Cr substitution at W paired with a neighbouring H adatom, free-standing 2D 2H-WSe₂ was studied in dielectric-dependent range-separated hybrid r2SCAN (remark: the same atoms are lower as another defect; such values missed their lab check), where its (-1/-2) level relative to the valence band maximum equals 2.69 eV, its (-1/-2) level's depth below the conduction band minimum equals -0.12 eV and its absolute (-1/-2) transition level (vacuum level = 0) equals -3.07 eV.
Within DD-RSH-CAM, a Ni interstitial defect in cubic perovskite TiSrO₃ (remark: a lower state may be missing; less sure for a partly filled d or f shell; this method missed its lab check) is found to have a (+2/+1) level relative to the valence band maximum of 3.15 eV, a (+2/+1) level's depth below the conduction band minimum of 1.12 eV, a (+1/0) level relative to the valence band maximum of 3.91 eV and a (+1/0) level's depth below the conduction band minimum of 0.36 eV.
Within r2SCAN+rVV10 with HSE06 band edges, Li on Cd's site in wurtzite CdS (P63mc) (remark: this method missed its lab check) is found to have a (+1/-1) level relative to the valence band maximum of 0.23 eV and a (+1/-1) level's depth below the conduction band minimum of 2.00 eV.
Within DFT-HSE06, O on Se's site in free-standing monolayer GeSe (puckered) (remark: the carrier is lower when delocalised; an unsure charge correction; such values missed their lab check) is found to have a (+2/0) level relative to the valence band maximum of -0.57 eV, a (+2/0) level's depth below the conduction band minimum of 2.48 eV and an absolute (+2/0) transition level (vacuum level = 0) of -5.68 eV.
Within DFT-HSE06, a Zn-for-C substitution in 3C-SiC (F4̄3m) is found to have a (+4/+2) level relative to the valence band maximum of 0.56 eV, a (+4/+2) level's depth below the conduction band minimum of 1.67 eV, a (+2/+1) level relative to the valence band maximum of 0.94 eV, a (+2/+1) level's depth below the conduction band minimum of 1.29 eV, a (+1/0) level relative to the valence band maximum of 1.80 eV and a (+1/0) level's depth below the conduction band minimum of 0.42 eV.
A Co-for-Si substitution in sinoite (Si₂ON₂) was studied in DD-RSH-CAM (remark: less sure for a partly filled d or f shell; a charge may not be stable; the carriers may be the host's own; the host's gap may be too wide; this method missed its lab check), where its (+3/+2) level relative to the valence band maximum equals 0.16 eV, its (+3/+2) level's depth below the conduction band minimum equals 7.95 eV, its (+2/+1) level relative to the valence band maximum equals 0.18 eV, its (+2/+1) level's depth below the conduction band minimum equals 7.93 eV, its (-2/-4) level relative to the valence band maximum equals 8.07 eV and its (-2/-4) level's depth below the conduction band minimum equals 0.04 eV.
Within DFT-HSE06, a N interstitial defect in monoclinic Ga₂O₃ (total spin moment of 1 μB in the 0 charge state and 0 μB in the -1 charge state, with a metastable structure in the 0 charge state) is found to have a (0/-1) level relative to the valence band maximum of 2.57 eV and a (0/-1) level's depth below the conduction band minimum of 1.63 eV.
A B interstitial defect in monoclinic ZrO₂ was studied in r2SCAN with HSE06 band edges (remark: a lower state may be missing; the host's gap may be too narrow), where its (+3/+1) level relative to the valence band maximum equals 3.81 eV, its (+3/+1) level's depth below the conduction band minimum equals 1.40 eV, its (+1/-1) level relative to the valence band maximum equals 4.67 eV and its (+1/-1) level's depth below the conduction band minimum equals 0.54 eV.
oxygen interstitial in low-density a-InGaZnO₄ with a density of 5.53 g cm⁻³ (at a site where it rests at charge 0 as a peroxide ion, with O bonded to Ga at 1.86 Å, and O bonded to Zn at 2.12 Å, Zn at 2.14 Å, In at 2.22 Å) was studied in DFT-r2SCAN (remark: a learned potential made the glass; not checked against measurements, and a related check on crystals missed; one site in one model), where its (0/-2) level relative to the valence band maximum equals 0.96 eV.
The C–vacancy pair in Si (total magnetic moment 1 μB for q = +1 and 0 μB for q = 0) was studied in HISS (remark: the spin is unsure; may be a broken-symmetry spin state; this method missed its lab check), where its (+1/0) level relative to the valence band maximum equals 0.34 eV and its (+1/0) level's depth below the conduction band minimum equals 1.08 eV.
A Re-for-Mo substitution in 2H-MoTe₂ was studied in r2SCAN+rVV10 with HSE06 band edges (remark: spin-orbit coupling matters here, and is left out; less sure for a partly filled d or f shell), where its (+1/0) level relative to the valence band maximum equals 0.92 eV and its (+1/0) level's depth below the conduction band minimum equals 0.27 eV.
Pb substituting for B in free-standing single-layer h-BN was studied in r2SCAN+rVV10+SOC (remark: such values missed their lab check), where its (+1/0) level relative to the valence band maximum equals -0.34 eV, its absolute (+1/0) transition level (vacuum level = 0) equals -6.38 eV, its (0/-1) level relative to the valence band maximum equals 1.68 eV and its absolute (0/-1) transition level (vacuum level = 0) equals -4.36 eV.